Computed values

When chd adsorbed on Ru(0001) precovered with 1.3 dmbd per nm² (1.59 nm² cell, chd: 1,3-cyclohexadiene, dmbd: 2,3-dimethylbutadiene) is calculated with RPBE//rev-vdW-DF2 (remark: the same calculation in rev-vdW-DF2 missed its lab check on clean surfaces; the clean surface's cell may differ in width), the E_ads − E_ads(clean surface), positive if weaker is 0.37 eV.
We ran optB88-vdW//rev-vdW-DF2 on SiH3SiHSiH3 adsorbed on the Si-terminated TaSi2(10-12) surface precovered with 11.8 Si atoms/nm² (slab cell with a surface area of 1.53 nm²) (remark: the same calculation in rev-vdW-DF2 missed its lab check on clean surfaces; an adsorbate has partly split; an adsorbed state may be short-lived) and found that its E_ads − E_ads(clean surface), positive if weaker is 0.07 eV.
When Co(Me-amd)2 adsorbed on Si-terminated CoSi2(111) precovered with 6.1 I per nm² (1.49 nm² cell, Me-amd: N,N'-dimethylacetamidinate) is calculated with rev-vdW-DF2 (remark: this method missed its lab check on clean surfaces; an adsorbed state may be short-lived; the search may have missed a lower arrangement of the layer; it binds differently on the clean surface), the E_ads − E_ads(clean surface), positive if weaker is 2.95 eV.
We ran optB88-vdW//rev-vdW-DF2 on Ni(Me-amd)2 adsorbed on Al/Ni-terminated NiAl(110) precovered with 2.4 Me-amd per nm² (1.64 nm² cell, Me-amd: N,N'-dimethylacetamidinate) (remark: the same calculation in rev-vdW-DF2 missed its lab check on clean surfaces; an adsorbed state may be short-lived; it binds differently on the clean surface) and found that its E_ads − E_ads(clean surface), positive if weaker is 1.64 eV.